{"compound": "Bi2CdGe", "space_group": "I-42d", "method": "r2SCAN+rVV10", "Cd 4d electron count per atom (filled states)": 10, "occupied Cd 4d band centre relative to EF [eV]": -9.10, "Ge 4s electron count per atom (filled states)": 1.5, "occupied Ge 4s band centre relative to EF [eV]": -8.84, "Ge 4p electron count per atom (filled states)": 2.6, "Bi 6s electron count per atom (filled states)": 1.8}
{"compound": "BiInZr6", "space_group": "Amm2", "method": "DFT-r2SCAN", "elastic constant C44 [GPa]": 41.7, "elastic constant C55 [GPa]": 31.6, "elastic constant C66 [GPa]": 57.8}